First-principles data

Compound & Space group & System & Functional & Remark & Result & experimental value \\
\hline
cubic zinc(II) sulfide & - & uniaxially strained by +3% along [001], zero transverse strain & DFT (LDA) & - & harmonic mean of the directional hole effective masses 0.355 m_0; E(ε) − E(0) 5.261 meV per atom; uniaxial stress (tension positive) 3.442 GPa & unstrained ZnS (zincblende, F-43m): hole mass = 0.59 m_e (300 K) \\
Ga$_{2}$Li$_{3}$ & R-3m, no. 166 & - & SCAN & doubtful: it includes the strain energy of another functional's geometry & formation energy -0.4 eV per atom & - \\